Calculated properties

r²SCAN+rVV10 gives an unsupported 6-cation-layer (010) slab cleaved from ferroelectric o-ZrO₂ (Pca21) (c-axis polarization, clean 2×1 cell, 2 substitutional Gd on Zr and 1 O vacancy per 54 Å² cell, dopants at mid-thickness) (remark: not checked against measurements; the doped film is only metastable; includes a rearrangement of a face) a dopant formation energy with bixbyite Gd₂O₃ as source and monoclinic ZrO₂ as sink of -0.223 eV per Gd and an absolute change in vacuum-level offset upon doping of 0.11 eV.
one-shot HSE06 on r²SCAN+rVV10 orbitals and geometries predicts that an unsupported 6-cation-layer slab model of the (111) surface of cubic fluorite CeO₂ (Fm-3m) ((1×2) surface supercell, unpassivated, 2 Gd_Ce + 1 V_O per 102 Å², dopants in the central layers) (remark: not checked against measurements) has a solution energy (taking up bixbyite Gd2O3 and giving off fluorite CeO2) of 0.279 eV per Gd.